Computed values

Task: estimate the r2SCAN result for dissolved Pt in Pd2Si [P-62m] (rich limits set by the pure elements or spontaneous vacancies, ignoring other compounds) (remark: this method missed its lab check).
Answer: Q (V_Pd mechanism, equilibrium, Pd-rich, from the most stable site) 2.70 eV and Q (V_Pd mechanism, equilibrium, Si-rich, from the most stable site) 1.51 eV